DFT results

Within DFT (PBEsol), BaScAgS2Te (space group Cmcm) (remark: doubtful: the gap is so narrow that the bands may be inverted) is found to have an electron effective mass of 0.82 m_e. Within DD-RSH-CAM, GeF4 (space group I-43m) is found to have a calculated band gap of 13.95 eV. NiCu3Ag2 (space group P-3m1) was studied in HSE06 hybrid DFT, where its calculated band gap equals 0.00 eV. Within DFT (PBEsol), VSe2 (space group P42/mnm) is found to have a magnetic moment of 0.08 μB/atom. Within DFT (PBEsol), InSr3O (space group Pm-3m) is found to have a volume of 27.2 Å³/atom. NbAlO4 (space group I4_1md) was studied in r2SCAN+rVV10, where its hole mass (harmonic mean over directions) equals 1.711 m_e. Within r2SCAN meta-GGA, RhNa2CsCl6 (space group R-3) (at a pressure of 4 GPa) (remark: without LO-TO splitting) is found to have a highest zone-center phonon of 335 cm-1. Within DFT (PBEsol), CaGa2O4 (space group P21) is found to have a formation energy of -2.28 eV/atom. Within r2SCAN meta-GGA, Ta4Ti4SiGe3 (space group Amm2) is found to have a volume of 16.9 Å³/atom. Within DFT (PBEsol), MgTaCu2 (space group P4/mmm) is found to have a resistivity times mean free path, ρλ (mean over directions) of 7.451 10⁻¹⁶ Ω m², a resistivity times mean free path, ρλ (in the basal plane) of 6.398 10⁻¹⁶ Ω m², a resistivity times mean free path, ρλ (along c) of 11.11 10⁻¹⁶ Ω m², a Poisson's ratio (Hill average) of 0.317, a longitudinal speed of sound in a polycrystal of 4.453 km/s and a transverse speed of sound in a polycrystal of 2.304 km/s. NaAsTi2O6 (space group C2/m) was studied in HSE06 hybrid DFT, where its calculated smallest direct gap equals 3.259 eV. Within AM05, LiNa2I3Br6 (space group C2/m) is found to have a volume of 37.0 Å³/atom. GeTa2C2Sn (space group I-4m2) was studied in HISS, where its volume equals 17.2 Å³/atom. Sn3TiS6Te2 (space group P3m1) (-4.5% axial strain along [11-20] at fixed cross-section) was studied in rVV10 (remark: without LO-TO splitting), where its highest zone-center phonon equals 340 cm-1. ZrVB4 (space group P6/mmm) (2 + 2 superlattice) was studied in HSE06 hybrid DFT, where its calculated band gap equals 0.00 eV. GeSiCSn (space group R3m) was studied in MS2, where its calculated band gap equals 0.00 eV. Within r2SCAN meta-GGA, AgYSe2 (space group C2) (at the lattice parameters of YAgS2) is found to have a calculated band gap of 0.94 eV. Measurements on unstrained GaAgTe2 (chalcopyrite, I-42d) find a band gap of 1.32 eV (300 K). chalcopyrite GaAgTe2 (ε_biax = +3% in the (110) plane) was studied in HSE06 hybrid DFT, where its calculated band gap equals 1.05 eV. Within DFT (PBEsol), Sn2Te2SeS (space group Pm) is found to have a formation energy of -0.19 eV/atom. AgInGa4S4Se4 (space group P-42m) (+0.75% shear strain between [110] and [001]) was studied in HSE06 hybrid DFT (remark: without LO-TO splitting), where its highest zone-center phonon equals 356 cm-1. Within r2SCAN meta-GGA, Mn2OSe (space group I-42d) (at the lattice parameters of Cd2OSe) is found to have a magnetic moment of 2.50 μB/atom. Within MACE-MPA-0 (machine-learned potential), Mg3CdO4 (space group R-3m) is found to have a shear modulus (Hill average) of 82.78 GPa, a Young's modulus (Hill average) of 208.2 GPa, an elastic constant C11 of 262.2 GPa, an elastic constant C12 of 84.39 GPa, an elastic constant C13 of 77.68 GPa and an elastic constant C33 of 286.3 GPa. FeLiF6 (space group P312) was studied in r2SCAN meta-GGA, where its magnetic moment equals 0.38 μB/atom. Within PET-OMat-S (machine-learned potential), AlHg2CuSe4 (space group I-42m) is found to have a volume of 26.2 Å³/atom.